{"compound": "PdCuP", "space_group": "P-62m", "system": "substitutional S impurity at the P site (9-fold site), 16.7% S", "method": "DFT-r2SCAN", "average DOS within approximately ±0.4 eV of the Fermi level [states/eV per atom]": 0.405}
{"compound": "Hf₂Ti₃CN₄", "space_group": "R3m", "system": "substitutional S impurity at the N site (site 1 of 4), 6.25% S", "method": "DFT-PBE", "remark": "doubtful: the k-mesh, or the interpolation on it, may be too coarse", "average DOS within approximately ±0.4 eV of the Fermi level [states/eV per atom]": 0.328}
{"compound": "LiAlO₂", "space_group": "P4₁2₁2", "system": "(001) surface plane, 6.3 Å film", "method": "HSE06@PBE", "computed smallest direct gap [eV]": 5.465}
{"compound": "Sn₂GeS₂Se₄", "space_group": "Cm", "method": "PET-MAD-S 1.6+D3(BJ) (machine-learned potential)", "formation energy from the elements [eV per atom]": -0.38}